DFT results

r2SCAN+D3(BJ) gives Sn₃SiGe₂O₁₂ (space group P2) (remark: doubtful: it includes the strain energy of another functional's geometry) a SnSiO₄–SnGeO₄ mixing energy (P2 endmembers as reference) of 4.439 meV atom⁻¹.